DFT results

Cd2Zn2SeSTe2 [#156] by GLLB-SC -> average electron effective mass 0.13 m_e
In5AlN6 (indium aluminum nitride) [#157] by DFT (LDA) (remark: doubtful: the gap is so narrow that the bands may be inverted) -> average electron effective mass 0.05 m_e
Al4PAs3 [Cm] by DFT (LDA) (remark: doubtful) -> average electron effective mass 0.33 m_e
BaSrHf2O6 (barium strontium hafnium oxide) [#123] by DFT-PBEsol -> average electron effective mass 0.46 m_e
Bi4PO4Br [#12] by PBE+D3 (remark: doubtful: the gap is so narrow that the bands may be inverted) -> average electron effective mass 0.14 m_e
VHf2NbO8 [I-4] by TPSS -> average electron effective mass 1.47 m_e
Pb2ZrTiO6 (PZT 50/50) [#99], biaxial ε∥ = -1%, (001) plane by DFT-PBEsol (remark: doubtful) -> average electron effective mass 0.83 m_e
KCuZrS3 (potassium copper zirconium sulfide) [#63], biaxial ε∥ = +1%, (100) plane by DFT-PBE (remark: doubtful) -> average electron effective mass 0.75 m_e
CdInAlO4 (cadmium indium aluminum oxide) [#160] by PBE+D3(BJ) -> average electron effective mass 0.23 m_e
Al2S3 (aluminium sulfide) [#9], (001) in-plane biaxial strain of -4.5%, no out-of-plane cell relaxation by DFT-PBEsol -> average electron effective mass 0.44 m_e
BiSbSe3, 2D form, ε_biax = +2.4% in plane by DFT-PBEsol -> average electron effective mass 0.10 m_e
Cs6CuAgO2 (cesium copper silver oxide) [#187], (0001) in-plane biaxial strain of -1.5%, no out-of-plane cell relaxation by DFT-r2SCAN -> average electron effective mass 0.61 m_e
In4PAs3 [#121] by mBJ -> average electron effective mass 0.06 m_e
Y3In3AlGaN8 [Cm], +2.4% uniaxial strain along [001] by DFT (LDA) -> average electron effective mass 0.18 m_e
AgScSSe [#9] by DFT-PBEsol -> average electron effective mass 0.89 m_e
LiYO2 [I41/amd], on the lattice of LiInO2 by DFT (LDA) -> average electron effective mass 0.77 m_e
BaTiS2H2 [#25] by DFT-PBEsol -> average electron effective mass 0.48 m_e
AlPO4 [P63mc], +2.4% biaxial strain in the (0001) plane by PBE+D4 -> average electron effective mass 0.59 m_e
Cd3ZnS2Se2 [#6], (001) in-plane biaxial strain of +2.4%, no out-of-plane cell relaxation by DFT-PBEsol -> average electron effective mass 0.08 m_e
ilmenite-type MnNiO3 [R-3], +4.5% uniaxial strain along [1-100], other dimensions held by DFT-PBE (remark: not the ground state; doubtful) -> average electron effective mass 2.36 m_e
CsAuAgCl3 [Ama2] by DFT-PBE -> average electron effective mass 0.99 m_e
Al3GaO6 (aluminum gallium oxide) [#8], (010) in-plane biaxial strain of -4.5%, no out-of-plane cell relaxation by PBE+D3(BJ) -> average electron effective mass 0.39 m_e
PbSnHf2O6 (lead tin hafnium oxide) [#123] by DFT-PBEsol (remark: doubtful) -> average electron effective mass 0.25 m_e
Sb2SeTe2, 2D form, +3% uniaxial strain along the shortest lattice vector, other dimensions fixed by DFT-PBE -> average electron effective mass 0.10 m_e
Mo4SSe7 [#6], uniaxial strain ∥ [100]: +2.4% by GFN1-xTB (tight binding) (remark: doubtful: it relaxed to a cell whose proportions differ from the given one's by over 8%) -> average electron effective mass 0.98 m_e
Ba2LaSbO6 [#12] by DFT-r2SCAN -> average electron effective mass 0.62 m_e
InGa2Al2P5 (indium gallium aluminum phosphide) [#160], biaxial ε∥ = +3%, (11-20) plane by DFT-PBE -> average electron effective mass 0.09 m_e
Pb2HfZrO6 (lead hafnium zirconium oxide) [#123] by DFT-PBEsol (remark: doubtful) -> average electron effective mass 0.26 m_e
ScInO3 (scandium indium oxide) [#155] by PW91 -> average electron effective mass 0.36 m_e
Ga7AlSb8 (gallium aluminum antimonide) [#115] by rSCAN -> average electron effective mass 0.04 m_e
HgBr (mercury(I) bromide) [#139], uniaxial strain ∥ [100]: -1.6% by optB88-vdW -> average electron effective mass 0.34 m_e
WMo3S8 (tungsten molybdenum sulfide) [#44], biaxial ε∥ = +1%, (010) plane by r2SCAN+rVV10 (remark: doubtful) -> average electron effective mass 0.60 m_e